## YHfC$_2$ (yttrium hafnium carbide) (R$\bar{3}$m, #166)
PET-MAD-S 1.6 (machine-learned potential) results
elastic constant C44: 116.0 GPa
Poisson's ratio (Hill average): 0.206
longitudinal speed of sound in a polycrystal: 5.812 km/s
transverse speed of sound in a polycrystal: 3.537 km/s
elastic Debye temperature: 479.4 K

## Fe-Pt-Ni compound FePtNi$_6$ (P4/mmm, #123)
SevenNet-l3i5 (machine-learned potential) results
elastic constant C44: 111.4 GPa

## Sr2SiCO6 (R32)
SevenNet-l3i5+D3(BJ) (machine-learned potential) results
elastic constant C44: 26.20 GPa
Poisson's ratio (Hill average): 0.338
longitudinal speed of sound in a polycrystal: 5.115 km/s
transverse speed of sound in a polycrystal: 2.530 km/s
elastic Debye temperature: 340.0 K

## ordered W$_{0.5}$Mo$_{0.5}$Ru$_3$ (P$\bar{6}$m2, #187)
PET-OMAD-S (machine-learned potential) results
elastic constant C44: 127.5 GPa